formula & system & method & remark & isotropic ¹¹⁵In hyperfine coupling [MHz] & principal ¹¹⁵In hyperfine value (smallest in size) [MHz] & principal ¹¹⁵In hyperfine value (middle in size) [MHz] & principal ¹¹⁵In hyperfine value (largest in size) [MHz] \\
\hline
non-crystalline In-Zn oxide of metal composition In:Zn = 1:2 & In atom (neighbours O at 2.16, 2.18, 2.26, 2.29 and 2.59 Å; nearest metal Zn at 2.86 Å; 1.78 Å from the defect) with the most spin in its sphere at an O vacancy with one H 2.4 Å away (charge 0; as H on metal; the missing O was bonded to 2 In and 1 Zn; the metals nearest to the vacant site are In at 1.8 Å, Zn at 1.8 Å, In at 2.4 Å, In at 3.1 Å and Zn at 3.7 Å) & HSE06 on r2SCAN geometries & not checked against measurements; a learned potential made the glass; this method's Ga and In couplings were 30 to 70% too small in two measured radicals; the isotropic part lacks core polarization; this form is never the stable one in HSE06 & 3049 & 2963 & 2968 & 3216 \\
amorphous In-Ga-Zn oxide (In:Ga:Zn = 1:1:2) & In atom (neighbours O at 2.07, 2.11, 2.14, 2.15 and 2.35 Å; nearest metal Zn at 3.04 Å; 4.22 Å from the defect) at an O vacancy holding one H (charge 0; as H on metal; the missing O was bonded to 1 In, 1 Ga and 1 Zn; nearest metals In at 2.0 Å, Zn at 2.2 Å, Ga at 2.4 Å, Zn at 3.1 Å and Zn at 3.2 Å) & r2SCAN & not checked against measurements; a learned potential made the glass; it may ionize in a larger cell; this method's Ga and In couplings were 30 to 70% too small in two measured radicals; the isotropic part lacks core polarization; this form is never the stable one in HSE06 & 138 & 134 & 134 & 147 \\
amorphous InGaZnO4 & In atom (neighbours O at 2.04, 2.06, 2.13, 2.19 and 2.20 Å; nearest metal Ga at 2.85 Å; 7.24 Å from the defect) at an O vacancy holding one H (charge 0; as H on metal; the missing O was bonded to 1 In, 1 Ga and 2 Zn; nearest metals Zn at 2.0 Å, Zn at 2.0 Å, Ga at 2.5 Å, In at 2.6 Å and Ga at 3.3 Å) & LAK on r2SCAN geometries & not checked against measurements; a learned potential made the glass; the isotropic part lacks core polarization; this form is never the stable one in HSE06 & 50.8 & 49.3 & 49.9 & 53.2 \\